Formula, System, Method, Remark, Thermochemical onset at 0 K [eV]
fragmentation of gaseous Mo(OH)3 into Mo(OH)2 and OH⁻ upon electron capture, -, r2SCAN-D4//ωB97X-D3(BJ), not checked against measurements, 2.79
the gas-phase ion-pair formation e⁻ + C6H5F → Ph⁺ + F⁻ + e⁻, parent molecule: fluorobenzene, PBE0-D3(BJ)//ωB97X-D3(BJ), not checked against measurements, 10.40